First-principles data

r2SCAN+rVV10 with HSE06 band edges gives H_i in GaSe [P-6m2, #187] (in the growth limit that most favours this defect) an E_form (EF at midgap) of 1.76 eV.
r2SCAN+rVV10 with HSE06 band edges gives Te_Hg in ordered Hg0.25Cd0.75Te [I-42m, #121] (in the growth limit that most favours this defect) (remark: further charges may be stable) an E_form (EF at midgap) of 1.44 eV.
r2SCAN with HSE06 band edges gives N_S in ordered Cd0.2Zn0.8S [P3m1, #156] (Wyckoff position 1b at (1/3, 2/3, 0.39), growth conditions that minimize the defect formation energy) an E_form (EF at midgap) of 1.86 eV.
r2SCAN with HSE06 band edges gives La on Sr's site in Ba3Sr4O7 [Immm] (site 4i at 0 0 0.43, in the growth that favours it most) an E_form (EF at midgap) of -1.43 eV.
r2SCAN with HSE06 band edges predicts that In on Ga's site in CuAu-ordered InGaP2 [P-4m2] (in the growth that favours it most) has an E_form (EF at midgap) of -0.06 eV.
r2SCAN with HSE06 band edges gives V_F in Ba2FO3Sc [I4mm, #107] (in the growth limit that most favours this defect) an E_form (EF at midgap) of -0.56 eV.
r2SCAN+rVV10 with HSE06 band edges gives C vacancy in C6H5K2NaO7 [P-1] (site 2i at 0.33 0.95 0.78, in equilibrium with the phases into which the crystal would decompose) (remark: further charges may be stable) an E_form (EF at midgap) of 0.85 eV.
r2SCAN+rVV10 with HSE06 band edges gives Y_Ba in AgBaLaSSe2 [Cmcm, #63] (in the growth limit that most favours this defect) (remark: further charges may be stable) an E_form (EF at midgap) of 1.57 eV.
r2SCAN with HSE06 band edges predicts that interstitial P in KZn4P3 [R-3m] (in the growth that favours it most) (remark: further charges may be stable) has an E_form (EF at midgap) of 0.74 eV.
r2SCAN with HSE06 band edges predicts that S_Se in ordered MgSe0.8S0.2 [Immm, #71] (4j position, fractional coordinates 0.5, 0, 0.1, at the defect's most favourable allowed chemical potentials) has an E_form (EF at midgap) of 0.04 eV.
r2SCAN with HSE06 band edges gives O_i in dolomite-type B2MgO6Sn (in the growth limit that most favours this defect) (remark: further charges may be stable) an E_form (EF at midgap) of 3.90 eV.
r2SCAN with HSE06 band edges gives Ag vacancy in Ag2ZnSnS4 [I-42m] (in the growth that favours it most) an E_form (EF at midgap) of 0.53 eV.
r2SCAN with HSE06 band edges predicts that interstitial O in 2H-BaNiO3 [P63/mmc] (in the growth that favours it most) (remark: further charges may be stable) has an E_form (EF at midgap) of 2.49 eV.
r2SCAN with HSE06 band edges predicts that V_Mg in Al2MgO6Ti [R3, #146] (in the growth limit that most favours this defect) has an E_form (EF at midgap) of 1.83 eV.
r2SCAN with HSE06 band edges predicts that As_Ge in GeIn2S4 [Pnma, #62] (in the growth limit that most favours this defect) has an E_form (EF at midgap) of 0.86 eV.
r2SCAN+rVV10 with HSE06 band edges gives H_i in CdI2-type HfS2 (in the growth limit that most favours this defect) an E_form (EF at midgap) of 0.97 eV.